At the r2SCAN+rVV10 level, SnO2 (100) with a MgTe2 (100) overlayer shows a work of separation of 1.10 J/m2, a shortest distance across the interface of 1.98 Å and an interface dipole potential of -0.572 eV. At the r2SCAN+rVV10 level, NbO (100) with a RhTe (10-10) overlayer shows a work of separation of 2.77 J/m2, a shortest distance across the interface of 2.61 Å and a Φ(RhTe) − Φ(NbO) of 1.34 eV.